formula & space group & case & functional & result & observed \\
\hline
TaZrS4 & P2/m & - & r²SCAN+D3(BJ) & length of lattice vector a 5.873 Å; b 3.492 Å; c lattice constant 6.091 Å & - \\
MgZnO$_{2}$ & P3m1 & - & PBEsol & length of lattice vector a 3.267 Å; c lattice constant 5.131 Å & - \\
Co3Cu3Cd2N2 & P-4m2 & Mn substituting for Cu (site 2 of 2), 8.33% Mn & PBE & length of lattice vector a 3.890 Å; c lattice constant 7.873 Å; mean distance between the dopant and its 2 nearest neighbours 1.912 Å; relative variation of the volume per atom 0.114 % & - \\
InGaPAs & R3m & - & PBEsol & length of lattice vector a 4.069 Å; c lattice constant 20.13 Å; theoretical density 5.014 g/cm^3; average nearest-neighbor distance ⟨d$_{NN}$⟩ 2.469 Å; shortest nearest-neighbor distance 2.442 Å & - \\
TiCo$_{2}$NiSi$_{5}$ & Imm2 & Zr$_{\mathrm{Ti}}$ defect, 1 out of 4 & PBEsol & length of lattice vector a 3.798 Å; b 11.55 Å; c lattice constant 5.487 Å; mean distance between the dopant and its 10 nearest neighbours 2.645 Å; relative variation of the volume per atom 1.478 % & - \\
Sb$_{4}$Se$_{3}$Te$_{3}$ & Pm & Si$_{\mathrm{Sb}}$ defect (site 5 of 8), 1 out of 16 & PBE+D3(BJ) & length of lattice vector a 11.47 Å; b 4.076 Å; c lattice constant 12.34 Å; mean distance between the dopant and its 6 nearest neighbours 2.829 Å; relative variation of the volume per atom -1.415 % & - \\
Rb2ClI & P4/mmm & - & r2SCAN & length of lattice vector a 4.191 Å; c lattice constant 8.394 Å; theoretical density 3.754 g/cm^3; average nearest-neighbor distance ⟨d$_{NN}$⟩ 3.580 Å; shortest nearest-neighbor distance 3.526 Å & - \\
Ge5Si & Imm2 & - & PBEsol & length of lattice vector a 3.992 Å; b 11.96 Å; c lattice constant 5.636 Å; theoretical density 4.827 g/cm^3; average nearest-neighbor distance ⟨d$_{NN}$⟩ 2.424 Å; d$_{min}$ (non-H atoms only) 2.406 Å & - \\
Hf$_{2}$IrAgSn$_{2}$ & R3m & - & LDA & length of lattice vector a 4.453 Å; c lattice constant 21.74 Å & - \\
In$_{2}$AlN$_{3}$ & P3m1 & - & PBEsol & length of lattice vector a 3.377 Å; c lattice constant 8.366 Å & - \\
rock-salt ZnO & Fm-3m & Ga substituting for Zn, 1 in 16 & PBEsol & length of lattice vector a 4.292 Å; mean distance between the dopant and its 6 nearest neighbours 2.040 Å; relative variation of the volume per atom 1.273 % & - \\
EuB$_{6}$ & Pm$\bar{3}$m & - & PBEsol & length of lattice vector a 4.127 Å; theoretical density 5.124 g/cm^3; average nearest-neighbor distance ⟨d$_{NN}$⟩ 1.853 Å; shortest nearest-neighbor distance 1.657 Å & a = 4.182 Å (CaB6 type), density 4.94 g/cm³ (cubic, CsCl type) \\